Simulation summary

lanthanum telluride (La2Te5) (Cmcm, no. 63) | r2SCAN+rVV10 | ΔHf: -1.42 eV per atom